| Compound | Space group | Case | Functional | Remark | Result |
|---|---|---|---|---|---|
| ordered AlP0.2Sb0.8(100) slab | I-4, No. 82 | 14.2 Å slab | PBEsol | - | ionization energy 4.7 eV |
| Y2Ni2Ga(010) slab | Immm, No. 71 | 5.3 Å slab | r²SCAN | - | surface energy 1.4 J/m² |
| 2Ha-tantalum diselenide | - | Ta-site Fe (FeTa), substitution level 1/8 | TM | doubtful: it includes the strain energy of another functional's geometry | substitution energy 1.6 eV |
| B1 neptunium monosulfide(001) slab | - | 10.8 Å slab | PBEsol | - | density of states within about 0.2 eV of the Fermi level 3.468 states/eV per atom; spin polarisation near the Fermi level 83.49 %; largest spin moment on one atom 3.473 μB |